DFT results

formula; space group; case; theory; remark; result
In-Ga-Zn oxide (amorphous, 5:1:6 metal atomic ratio); -; "In atom (bonded to 5 O; 3.22 Å from the defect) at interstitial H (charge -1; as a hydroxyl; nearest metals Zn at 2.5 Å, In at 2.6 Å, In at 2.6 Å, Ga at 2.7 Å and Zn at 2.9 Å)"; r²SCAN; "such values missed their lab check, which had only other elements; a learned potential made the glass; it may ionize in a larger cell; metals trap two of the electrons, and in HSE06 such forms are almost never as stable as charge +1"; "quadrupole coupling C_Q of ¹¹⁵In 221 MHz; field-gradient asymmetry η 0.66"
one Al atom on substrate-free monolayer 1H-MoTe2 with one vacant Mo site; -; -; r2SCAN+rVV10; this method missed its lab check; "binding energy (at its deepest site, against the free atom, positive if bound) 5.45 eV; energy relative to bulk Al (at its deepest site) -1.72 eV; energy relative to an adatom on the pristine sheet (at its deepest site) -3.98 eV"
diamond cubic Si; Fd-3m; Br on Si's site; DD-RSH-CAM; -; "transition level above valence band (+1/0) 0.90 eV; transition level below conduction band (+1/0) 0.19 eV"
Ge; Fd-3m; S on Ge's site at the coherent twin boundary on (111), charge 0, relative to its site in the bulk; PBEsol on rescaled r2SCAN geometries (VASP); "not checked against measurements; a lower structure may be missing"; "site energy (1.2 Å from the fault's middle, in hexagonal stacking) -0.178 eV; site energy (2.1 Å from the fault's middle, in cubic stacking) -0.220 eV"
a Si dangling bond (backed by two Si and one O) near the interface of Al2O3 on Si(001); -; 0.6 Å into the Si from interface 1, the upper (001) face of Si against Al2O3, total charge 0, reaction: Si-H → H in one of that atom's back bonds; r2SCAN + harmonic transition-state theory; "one path at one site in one model; only H's modes are counted, with one too many at the saddle; no tunnelling; the same calculation in HSE06 missed its lab check"; "kinetic isotope effect on the forward rate, hydrogen over deuterium (at 125 °C) 1.4; kinetic isotope effect on the forward rate, hydrogen over deuterium (at 400 °C) 1.2"
gas-phase dissociative electron attachment e⁻ + AlMe2(StBu) → AlMe(StBu)⁻ + CH3; -; -; PBE0-D3(BJ)//ωB97X-D3(BJ); not checked against measurements; thermochemical threshold energy at 0 K 2.02 eV
bare, unpassivated (100) TiN; -; "surface Ti atom (bonded to 5 N, and to C of the adsorbate; 0.1 Å below the adsorbate-free surface's top heavy atom; one of 2 alike) beside intact adsorbed AlMe3, surface concentration Γ = 0.86 nm⁻²"; r2SCAN ΔSCF on r2SCAN+rVV10 geometries; "its lab check passed, but had no case like this; its calibration, in a metal, may not carry over"; core-level Ti 2p3/2 binding energy (from the Fermi level, calibrated to one measured line) 454.80 eV
amorphous InGaZnO4; -; "O atom (neighbours Ga at 1.85 Å (which has 4 O), Zn at 2.01 Å (4 O), Ga at 2.09 Å (5 O), Zn at 2.21 Å (5 O); 3.75 Å from the defect) at an O vacancy (charge 0; the missing O was bonded to 2 In and 1 Zn; nearest metals In at 1.8 Å, In at 1.8 Å, Zn at 2.9 Å, Zn at 3.4 Å and Ga at 3.6 Å)"; LAK on r2SCAN geometries; "such values missed their lab check; a learned potential made the glass"; "quadrupole coupling C_Q of ¹⁷O -4.23 MHz; field-gradient asymmetry η 0.64"
aqueous-phase deprotonation step [Cr(OH)3(H2O)3] → [Cr(OH)4(H2O)2]⁻ + H⁺; -; -; LC-ωPBE-D3(BJ)/SMD//B3LYP-D4 with no outer waters and a literature proton hydration energy; "the same calculation in ωB97M-V/SMD missed its lab check; the method's mean absolute error on like measurements is 4.1 log units"; pKa at 25 °C 13.0
aminated monoclinic HfO2(001), with 3.8 bridging NH2 and 3.8 bridging OH per nm²; -; intact adsorbed acetic acid, coverage 0.95 per nm²; r2SCAN on r2SCAN+rVV10 geometries; "the surface is metastable, as it has a lower form; at best metastable, as a reacted form is lower; a bond of the surface opens"; shift of the vacuum level by the adsorbate (relative to the adsorbate-free surface) -0.24 eV
gaseous Ir(hfac)(cod); -; name: (1,5-cyclooctadiene)(hexafluoroacetylacetonato)iridium; binary-encounter-Bethe (BEB) theory on Hartree-Fock orbitals with an ωB97M-V threshold; "not checked against measurements; Hartree-Fock's electronic state may differ from DFT's"; "peak total electron-impact ionization cross section 39.0 Å²; electron energy at the peak of the ionization cross section 90 eV"
Zr7As4; C2/m; r2SCAN structure, axes b < c < a; LAK + Boltzmann transport with a constant relaxation time; "the same calculation in r2SCAN missed its lab check on Hall coefficients for a constant mean free path; a component's sign depends on the scattering that is assumed; so anisotropic that a polycrystal's value can lie far from the mean"; ordinary weak-field Hall coefficient at 295 K (negative if electron-like) (averaged over directions) 5.36 ×10⁻¹⁰ m³/C